First-principles data

| compound | space group | system | method | remark | electron effective mass [electron masses] |
|---|---|---|---|---|---|
| orthorhombic K₂ReI₃Cl₃ | Fmm2 | - | RPBE | doubtful | 1.19 |
| ε-InSe | - | two-dimensional crystal, 2 ML | LDA | - | 0.14 |
| monoclinic In₃Ga₃Se₄Te₂ | Cm | two-dimensional crystal, 2 ML | revPBE+D3(BJ) | - | 0.15 |
| triclinic ordered Mg₀.₅Zn₀.₂₅Cd₀.₂₅Cl₂ | P1̄ | - | LDA | - | 0.37 |